Within MACE-MPA-0 (machine-learned potential), monoclinic Y6AsPTe4 (P2/m, No. 10) (1/1 SL) is found to have a formation enthalpy of -1.48 eV/atom. rhombohedral AgCO3 (R-3c, No. 167) was studied in r2SCAN meta-GGA, where its formation enthalpy equals -0.93 eV/atom.